Calculated properties

[r²SCAN] Hf5Co4Zn (1 1 0) [P4/mmm], 8.9 Å film (remark: doubtful): surface energy = 2.10 J/m2
[LDA] palladium phosphide sulfide (PdPS) [P2_13], (0 0 1) facet, 5.8 Å film (remark: doubtful: it includes the strain energy of another functional's geometry): surface energy = 0.73 J/m2